Simulation summary

Within r²SCAN+D4, Ba3CaSbTe2Cl [Immm] is found to have an electron effective mass of 0.40 m₀. Sc$_{2}$InAlN$_{4}$ [No. 99] was studied in HISS, where its electron effective mass equals 0.34 m₀. Within HSE06, LiMnBr4 [I-4] (remark: doubtful) is found to have an electron effective mass of 3.57 m₀. RbNaZnS$_{2}$ [No. 15] was studied in r²SCAN, where its electron effective mass equals 0.28 m₀.